Relaxed structures from a DFT study of adsorbed atomic O on the (110) surface of NiAl (Pm-3m); unreconstructed, with the step along [1-11], on the vicinal (5 4 -1) surface with terraces 10.5 Å wide, one O per 9.9 Å of step

They can include metastable forms, forms that only their symmetry keeps from distorting, and reference structures, such as a clean host or a free molecule. Many lattices were held, and may come from another functional.

A slab (46 Al, 46 Ni and 1 O atoms), relaxed in PBEsol with the first 44 atoms held:
93
Lattice="9.9174 0 0 0 10.712 0 0 0 23.7" pbc="T T F"
Al 0.826 6.886 5.491
Ni 3.306 6.886 5.491
Al 5.785 6.886 5.491
Ni 8.264 6.886 5.491
Ni 1.653 9.182 5.932
Al 4.132 9.182 5.932
Ni 6.612 9.182 5.932
Al 9.091 9.182 5.932
Ni 0 0.765 6.374
Al 2.479 0.765 6.374
Ni 4.959 0.765 6.374
Al 7.438 0.765 6.374
Al 0.826 3.061 6.816
Ni 3.306 3.061 6.816
Al 5.785 3.061 6.816
Ni 8.264 3.061 6.816
Ni 1.653 5.356 7.258
Al 4.132 5.356 7.258
Ni 6.612 5.356 7.258
Al 9.091 5.356 7.258
Ni 0 7.651 7.699
Al 2.479 7.651 7.699
Ni 4.959 7.651 7.699
Al 7.438 7.651 7.699
Al 0.826 9.947 8.141
Ni 3.306 9.947 8.141
Al 5.785 9.947 8.141
Ni 8.264 9.947 8.141
Ni 1.653 1.53 8.583
Al 4.132 1.53 8.583
Ni 6.612 1.53 8.583
Al 9.091 1.53 8.583
Ni 0 3.826 9.025
Al 2.479 3.826 9.025
Ni 4.959 3.826 9.025
Al 7.438 3.826 9.025
Al 0.826 6.121 9.466
Ni 3.306 6.121 9.466
Al 5.785 6.121 9.466
Ni 8.264 6.121 9.466
Ni 1.653 8.417 9.908
Al 4.132 8.417 9.908
Ni 6.612 8.417 9.908
Al 9.091 8.417 9.908
Ni 9.915 0.003 10.335
Al 2.479 10.711 10.328
Ni 4.958 10.703 10.34
Al 7.434 10.706 10.334
Ni 8.263 2.282 10.74
Al 0.831 2.308 10.774
Ni 3.307 2.292 10.764
Al 5.785 2.294 10.755
Al 4.107 4.603 11.25
Ni 6.578 4.602 11.226
Ni 1.609 4.61 11.309
Al 9.079 4.592 11.251
Ni 9.906 6.837 11.731
Al 2.468 6.884 11.69
Ni 4.947 6.871 11.688
Al 7.425 6.894 11.673
Al 0.801 9.182 12.075
Ni 3.282 9.19 12.092
Al 5.763 9.191 12.1
Ni 8.242 9.187 12.098
Ni 1.644 0.76 12.498
Al 4.133 0.774 12.529
Ni 6.616 0.779 12.526
Al 9.094 0.765 12.52
Ni 5.011 3.074 12.921
Al 7.473 3.056 12.901
Ni 0.031 3.067 12.968
Al 2.509 3.053 12.953
Ni 3.281 5.388 13.445
Ni 8.203 5.385 13.393
Al 5.775 5.426 13.585
Al 0.834 5.443 13.822
Ni 1.618 7.745 13.754
Ni 6.575 7.737 13.77
Al 4.094 7.661 13.971
Al 9.047 7.672 13.953
Ni 9.899 9.949 14.185
Ni 4.925 9.982 14.204
Al 2.467 9.923 14.401
Al 7.427 9.945 14.402
Ni 3.305 1.499 14.641
Ni 8.282 1.53 14.617
Al 0.818 1.405 14.813
Al 5.788 1.449 14.843
Ni 6.64 3.659 14.958
Ni 1.851 3.519 15.12
Al 4.203 3.736 15.138
Al 8.996 3.78 15.193
O 0.497 4.8 15.535
